Calculated properties

Compound	System	Method	Remark	Result
atomic H adsorbed on Al-terminated θ-CuAl2(001) precovered with 8.2 N per nm²	1.46 nm² cell	RPBE//rev-vdW-DF2	the same calculation in rev-vdW-DF2 missed its lab check on clean surfaces; the surface itself rearranges; the layer rearranges into a lower form than its reference; the search may have missed a lower arrangement of the layer; may include a further rebuilding of the surface	formation energy referenced to gas-phase H$_{2}$ -0.04 eV; ΔE$_{ads}$ relative to the clean surface (positive = weaker adsorption) -0.01 eV
F_i defect in amorphous In-Zn oxide, cation ratio In:Zn = 2:1	at a site where it rests at charge -1 as a fluoride ion, with F bonded to Zn at 2.16 Å, In at 2.25 Å, In at 2.35 Å, Fermi level at the conduction band minimum, against ½F2	r2SCAN meta-GGA	a learned potential made the glass; not checked against measurements; one site in one model; includes a lasting rearrangement of the glass	E^f (q = -1) -3.08 eV
NiCl adsorbed on Ni/Si-terminated NiSi(111) precovered with 2.6 H per nm²	1.16 nm² cell	rev-vdW-DF2	this method missed its lab check on clean surfaces; the layer rearranges into a higher form than its reference, and a lower one may exist	reaction energy of formation from solid nickel, gaseous HCl and gaseous H$_{2}$ -1.58 eV; ΔE$_{ads}$ relative to the clean surface (positive = weaker adsorption) 0.32 eV
incorporated water (one molecule, as H2O or two hydroxyls) in amorphous In-Ga-Zn-O with [In]:[Ga]:[Zn] = 2:1:2	mean over sites beside voids, Fermi level at the conduction band minimum, against water vapour	HISS	a learned potential made the glass; not checked against measurements, and a related check on crystals missed; without dispersion	defect formation energy in charge state 0, two-hydroxyl configuration -0.93 eV
near-interfacial C_i defect in the Al$_{2}$O$_{3}$-on-4H-SiC(0001) structure	3.6 Å into the 4H-SiC from interface 2, the C face, (000-1), of 4H-SiC against Al2O3, bonded to 1 C + 3 Si at charge +2, bonded to 1 C + 3 Si at charge -2, Fermi level at the VBM of 4H-SiC, against graphite	r2SCAN meta-GGA	one site in one model; includes a wider rearrangement of the stack; not converged with the cell's size; not checked against measurements	defect formation energy E$_{f}$ for q = +1 2.99 eV; defect formation energy E$_{f}$ for q = -2 7.07 eV
surface-bound CHCHCCHCH on aluminum-terminated NiAl(100)	-	optB88-vdW//rev-vdW-DF2	the same calculation in rev-vdW-DF2 missed its lab check	formation energy with CH$_{4}$(g) and H$_{2}$(g) as reference states 3.51 eV
atomic H adsorbed on Si-terminated tetragonal MoSi2(112) precovered with 2.4 (CH3)3CN per nm²	1.65 nm² cell	optB88-vdW//rev-vdW-DF2	the same calculation in rev-vdW-DF2 missed its lab check on clean surfaces	formation energy referenced to gas-phase H$_{2}$ -0.63 eV
Pt(CH2)(CH3)2Cp adsorbed on Pt(111)	-	RPBE//rev-vdW-DF2	the same calculation in rev-vdW-DF2 missed its lab check; an adsorbate's ring lies on the surface, and has nearly left its metal; some starts fell apart, so it may be short-lived	reaction energy of formation from solid platinum, gaseous CH$_{4}$ and gaseous H$_{2}$ 10.05 eV
CH3CH2CH2CH2 adsorbed on Al-terminated Ni2Al3(10-11)	-	rev-vdW-DF2	this method missed its lab check	formation energy with CH$_{4}$(g) and H$_{2}$(g) as reference states 1.61 eV
interstitial H atom in the vicinity of the a-ZrO$_{2}$/a-Al$_{2}$O$_{3}$ interface	1.9 Å into the amorphous ZrO2 from interface 2, bonded to 1 O at charge +1, bonded to 2 Zr at charge -1, Fermi level at the VBM of amorphous ZrO2, against H2 molecules	r2SCAN meta-GGA	one site in one model; not checked against measurements	defect formation energy E$_{f}$ for q = +1 -2.85 eV; defect formation energy E$_{f}$ for q = -1 3.48 eV
O vacancy near the interface of orthorhombic HfO$_{2}$(100) on amorphous Al$_{2}$O$_{3}$	3.9 Å into the amorphous Al2O3 from interface 2, at a site bonded to 3 Al, Fermi level at the VBM of orthorhombic HfO2, against O2 molecules	HISS	one site in one model; a nearby site is lower; a lower state of another sort isn't counted; includes a wider rearrangement of the stack; not converged with the cell's size; a lower structure may be missing; not checked against measurements	defect formation energy E$_{f}$ for q = +2 -2.73 eV
atomic Si adsorbed on Si-terminated Mo3Si(110) precovered with 14.8 Si per nm²	1.35 nm² cell	RPBE//rev-vdW-DF2	the same calculation in rev-vdW-DF2 missed its lab check on clean surfaces; the layer has a lower arrangement that the search missed	formation energy with SiH$_{4}$(g) and H$_{2}$(g) as reference states 0.45 eV; ΔE$_{ads}$ relative to the clean surface (positive = weaker adsorption) 0.75 eV
interstitial O near the interface of SiO2 on Si(111)	0.6 Å into the Si from interface 1, bonded to 2 Si at charge 0, bonded to 2 Si at charge -2, Fermi level at the VBM of Si, against O2 molecules	r2SCAN meta-GGA	one site in one model; its rebonding leaves an atom further out short of a bond; not checked against measurements	defect formation energy E$_{f}$ for q = -1 -0.72 eV
CH$_{3}$CH$_{2}$O_ad on the iridium (111) facet already bearing Cp ligands at a surface density of 1.9 nm⁻²	1.61 nm² cell	RPBE//rev-vdW-DF2	the same calculation in rev-vdW-DF2 missed its lab check on clean surfaces; the layer has a lower arrangement that the search missed	formation energy relative to CH$_{4}$(g), H$_{2}$O(g) and H$_{2}$(g) 2.77 eV
CH$_{3}$CHOH adsorbed on Ru(0001) with a precoverage of 2.0 CH$_{2}$CHCHCH$_{2}$ nm⁻²	1.02 nm² cell	optB88-vdW//rev-vdW-DF2	the same calculation in rev-vdW-DF2 missed its lab check on clean surfaces	formation energy relative to CH$_{4}$(g), H$_{2}$O(g) and H$_{2}$(g) 1.33 eV; ΔE$_{ads}$ relative to the clean surface (positive = weaker adsorption) 0.08 eV
interstitial O atom in the vicinity of the a-HfO$_{2}$/a-In$_{2}$O$_{3}$ interface	1.4 Å into the amorphous In2O3 from interface 1, bonded to 2 In + 1 O at charge +2, bonded to 4 In at charge -2, Fermi level at the VBM of amorphous In2O3, against O2 molecules	HISS	one site in one model; includes a wider rearrangement of the stack; the defect moves or rebonds away from this site; not converged with the cell's size; its depth differs with its charge; not checked against measurements	defect formation energy E$_{f}$ for q = +2 -3.24 eV
O vacancy near the a-HfO$_{2}$/monolayer-WSe$_{2}$ interface	2.0 Å into the amorphous HfO2 from interface 1, at a site bonded to 3 Hf, Fermi level at the VBM of monolayer WSe2, against O2 molecules	HSE06+D3(BJ)	one site in one model; not checked against measurements	defect formation energy E$_{f}$ for q = +1 5.10 eV; defect formation energy E$_{f}$ for q = 0 6.70 eV
Al(CH3CH(CH2)CH3)Cl adsorbed on Al-terminated D023-ZrAl3(110)	-	optB88-vdW//rev-vdW-DF2	the same calculation in rev-vdW-DF2 missed its lab check	E$_{f}$ (vs. Al(s), CH$_{4}$(g), HCl(g), H$_{2}$(g)) -0.06 eV
Pt(CH3)3Cp adsorbed on Si-terminated PtSi(011) (axes b < a < c) precovered with 17.7 Pt per nm²	1.58 nm² cell	optB88-vdW//rev-vdW-DF2	the same calculation in rev-vdW-DF2 missed its lab check on clean surfaces	formation energy (against Pt(CH3)3Cp(g)) -2.05 eV
near-interface V_Si for SiO$_{2}$ on polar-face 4H-SiC (model 3)	3.2 Å into the 4H-SiC from interface 1, the Si face, (0001), of 4H-SiC against SiO2, at a site bonded to 4 C, Fermi level at the VBM of 4H-SiC, against Si	r2SCAN meta-GGA	one site in one model; the defect moves or rebonds away from this site; not checked against measurements	defect formation energy E$_{f}$ for q = +2 5.12 eV; defect formation energy E$_{f}$ for q = +1 5.87 eV
Ni(CH$_{2}$CHCH$_{2}$)(CH$_{2}$CCH$_{2}$)/SiCl-covered δ-Ni$_{2}$Si(100) (b < a < c, Ni-terminated, 8.6 SiCl/nm²)	1.05 nm² cell	optB88-vdW//rev-vdW-DF2	the same calculation in rev-vdW-DF2 missed its lab check on clean surfaces; the surface itself rearranges; the layer rearranges into a lower form than its reference; an adsorbed state may be short-lived	reaction energy of formation from solid nickel, gaseous CH$_{4}$ and gaseous H$_{2}$ 8.04 eV
interstitial H atom in the vicinity of the a-La$_{2}$O$_{3}$/a-SiO$_{2}$ interface	3.5 Å into the amorphous SiO2 from interface 2, bonded to 1 O at charge +1, bonded to 1 Si at charge -1, Fermi level at the VBM of amorphous La2O3, against H2 molecules	HSE06 hybrid DFT	one site in one model; not checked against measurements	defect formation energy E$_{f}$ for q = 0 2.32 eV
NH2NH adsorbed on Mo(110) precovered with 1.1 PhMe per nm²	1.75 nm² cell	rev-vdW-DF2	this method missed its lab check on clean surfaces	formation energy with NH$_{3}$(g) and H$_{2}$(g) as reference states -0.25 eV
O interstitial near the interface of SiO$_{2}$ and Si$_{0.5}$Ge$_{0.5}$(001) strained to Si	1.0 Å into the Si0.5Ge0.5 from interface 2, bonded to 2 Si at charge 0, Fermi level at the VBM of Si0.5Ge0.5, against O2 molecules	r2SCAN meta-GGA	one site in one model; not converged with the cell's size; not checked against measurements	defect formation energy E$_{f}$ for q = 0 -3.94 eV